Within r²SCAN, TiSi2O6 (C2, no. 5) is found to have a calculated electronic band gap of 4.56 eV.

Within GGA-PBE, a freestanding sheet of TiSe2 (+2% biaxial strain in its plane) is found to have a calculated electronic band gap of 0.00 eV.